| crystal | symmetry | system | theory | remark | result |
|---|---|---|---|---|---|
| ordered Hf₀.₅Zr₀.₅O₂ | Pc, No. 7 | gold dopant on a hafnium site, total magnetic moment 0 μB for q = -1 and 1 μB for q = -2 | DD-r2SCAN | the host also self-traps holes; such values missed their lab check | full width at half maximum of the emission band at 0 K for hole capture at charge -2 0.59 eV |
| 4H-SiC | P6₃mc, No. 186 | aluminum dopant on a silicon site complexed with a silicon-site vacancy, h and k Si sites, moment 1 μB for q = 0 and 2 μB for q = -1, metastable structure for q = 0 | HSE06 | the same atoms are lower as another defect; may be a broken-symmetry spin state; the spin is unsure; the pair isn't bound at some charges; such values missed their lab check | emission FWHM at 0 K for electron capture in charge state 0 0.34 eV |
| monoclinic HfO₂ | P2₁/c, No. 14 | tungsten in an interstitial position, total magnetic moment 1 μB for q = +5 and 0 μB for q = +4 | HSE06 | the spin is unsure; an unsure charge correction; such values missed their lab check | emission FWHM at 0 K for electron capture in charge state +5 0.49 eV |
| cubic diamond (C) | - | substitutional beryllium complexed with a lattice vacancy, total magnetic moment 0 μB for q = 0 and 1 μB for q = -1 | DD-r2SCAN | such values missed their lab check | full width at half maximum of the emission band at 0 K for hole capture at charge -1 0.23 eV |
| diamond cubic Si | Fd-3m | C on Si's site next to interstitial Na, net spin 1 μB at charge 0 and 0 μB at charge -1 | HSE06 | one charge is never the lowest (negative U); the pair isn't bound at some charges; such values missed their lab check | emission FWHM at 0 K for electron capture in charge state 0 0.10 eV; full width at half maximum of the emission band at 0 K for hole capture at charge -1 0.10 eV |
| wurtzite AlN | - | zinc dopant on an aluminum site complexed with an aluminum-site vacancy, total magnetic moment 2 μB for q = 0 and 3 μB for q = -1 | HISS | the spin is unsure; may be a broken-symmetry spin state; such values missed their lab check | full width at half maximum of the emission band at 0 K for hole capture at charge -1 0.58 eV |
| beta-Si3N4 | P63/m | vacancy of N next to interstitial H, on the N site with 3 Si neighbours at a mean 1.73 Å, net spin 1 μB at charge +1 and 0 μB at charge 0, in a metastable form at charge +1 | DD-r2SCAN | one charge is never the lowest (negative U); such values missed their lab check | emission FWHM at 0 K for electron capture in charge state +1 0.68 eV |